Simulation summary

Mg3VO4 (space group P2/c), -3.6% biaxial strain in the (100) plane, other dimensions held
functional: evGW0@r2SCAN
calculated smallest direct gap: 3.921 eV

ordered Ba0.5Sr0.5F2 (space group #123)
functional: N12-SX
calculated smallest direct gap: 8.939 eV

TlBiTe2 (space group #160)
functional: evGW0@r2SCAN
calculated smallest direct gap: 1.037 eV

Ba3PbZr2O9 (space group #164)
functional: hybrid DFT (HSE06)
calculated smallest direct gap: 4.831 eV

Ba4Bi2O (space group I4mm), on the lattice of Sr4Bi2O
functional: HSE12
calculated smallest direct gap: 0.940 eV

Ba2GeO4 (space group I4/mmm), -1% uniaxial strain along [001]
functional: HISS
calculated smallest direct gap: 5.761 eV
energy relative to the unstrained cell: 0.645 meV/atom
uniaxial stress, positive in tension: -1.447 GPa

ZnHfO3 (space group R-3)
functional: N12-SX
calculated smallest direct gap: 6.214 eV

InGa5As6 (space group #157), ε_[11-20] = +1.5%, uniaxial
functional: hybrid DFT (HSE06)
calculated smallest direct gap: 0.889 eV
energy relative to the unstrained cell: 1.880 meV/atom
uniaxial stress, positive in tension: 1.684 GPa

4H-ZnS (space group P63mc)
functional: DD-RSH-CAM
calculated smallest direct gap: 3.886 eV
observed: band gap 3.85 eV (4H)

monoclinic AgCNS
functional: DD-RSH-CAM
calculated smallest direct gap: 4.845 eV

ordered Mg0.75Cd0.25O (space group #25), in the Mg3ZnO4 lattice
functional: DFT (PBEsol)
calculated smallest direct gap: 2.395 eV

Ba2AuO2I (space group R-3m)
functional: GW (G0W0 from r2SCAN)
calculated smallest direct gap: 3.442 eV

half-Heusler TiIrAs (space group #216)
functional: DFT (PBEsol)
calculated smallest direct gap: 0.888 eV

InMoO4F (space group #12), ε_[001] = -3%, uniaxial
functional: DD-r2SCANH
calculated smallest direct gap: 7.493 eV

LiCo2GaSe4 (space group #121)
functional: ωB97X
calculated smallest direct gap: 7.838 eV
largest spin moment on one atom: 2.548 μB

K3Cd2Cl7 (space group I4/mmm)
functional: hybrid DFT (HSE06)
calculated smallest direct gap: 4.424 eV